Calculated properties

- Co in Fm$\bar{3}$m, adsorbed O* on the (111) facet, O in a mid-terrace fcc site on unreconstructed vicinal (332), coordinated to 3 terrace Co, close-packed B-type steps (triangular microfacet), terrace width 11.3 Å, one O per 7.3 Å of step: r²SCAN+rVV10 on rescaled PBEsol geometries O magnetic moment 0.2 Bohr magnetons